Calculated properties

According to GGA-PBE, Pt2RhCr in P4/mmm has a theoretical bandgap of 0.00 eV.